Simulation summary

| compound | space group | case | theory | remark | result |
|---|---|---|---|---|---|
| B$_{3}$Nb$_{2}$ | Cmcm, #63 | - | ab initio molecular dynamics (r²SCAN, at a learned potential's melting point) | with its light atoms made heavier | mean diffusion coefficient of the melt's atoms at the calculated melting point, by ab initio dynamics 7.8 10⁻⁵ cm²/s |
| O$_{4}$TiV$_{2}$ | Fd-3m, #227 | start: r²SCAN | spin-polarised G₀W₀@r²SCAN (with PBEsol+U's spin-orbit coupling added) | - | band gap by G0W0 from r2SCAN with spin-orbit coupling 1.38 eV; splitting of the conduction edge between the spins by G0W0 from r2SCAN with spin-orbit coupling 0.00 eV; margin from the conduction edge up to the lowest empty d level by G0W0 from r2SCAN with spin-orbit coupling 0.00 eV |
| Bi$_{2}$O$_{2}$Ra$_{5}$ | P4/mmm, #123 | - | r²SCAN+rVV10 | - | volume 37.0 Å³ per atom |
| O$_{15}$Pt$_{2}$V$_{8}$ | C2/c, #15 | - | r²SCAN+U | - | largest atomic moment 1.52 μB; magnetisation 0.61 T; lead of parallel spins over the best other order 5 meV per magnetic atom |
| K$_{2}$O$_{6}$S$_{3}$ | Pnma, #62 | - | HSE06 hybrid DFT | - | theoretical least direct gap 5.07 eV |
| cubic HfWTc2 | Fm-3m, cubic | (211)-oriented surface | r2SCAN meta-GGA | - | surface energy 3.20 J/m² |
| IrNi$_{4}$ | I4/mmm, #139 | - | r2SCAN meta-GGA | - | density 12.36 g/cm³; energy above competing phases 64 meV/atom; cohesive energy 5.09 eV/atom; states at Fermi level 1.34 per eV per atom |
| ZnFeSi2O6 | C2/c | - | r²SCAN+U | - | bulk modulus 96 GPa |
| Hf$_{2}$N$_{3}$Y | P-3m1, #164 | compare: mixture | DFT (PBEsol) | - | volume in PBEsol 12.19 Å³ per atom; formation energy in PBEsol -1.909 eV per atom |
| CrCo6Ga5 | Cmmm | - | r2SCAN meta-GGA | - | theoretical band gap 0.00 eV |
| C$_{2}$FLa$_{2}$ | C2/c, #15 | - | r²SCAN+rVV10 | - | magnetic moment 0.00 μB per atom |
| Cs3OBr | P63/mmc | - | r²SCAN+rVV10 | - | bulk modulus 15 GPa |
| F$_{8}$PbY$_{2}$ | C2/m, #12 | - | r2SCAN meta-GGA | - | formation energy -3.95 eV per atom |
| cubic PaPd2Sn | Fm-3m, cubic | - | r2SCAN meta-GGA | - | volume 20.0 Å³ per atom |
| BaCl$_{6}$Sn$_{2}$ | C2/m, #12 | - | r²SCAN+rVV10 | - | density 3.63 g/cm³; energy above competing phases 49 meV/atom; cohesive energy 3.67 eV/atom |
| CuGaTe$_{4}$Zn$_{2}$ | I-4, #82 | - | r2SCAN meta-GGA | - | bulk modulus 52 GPa |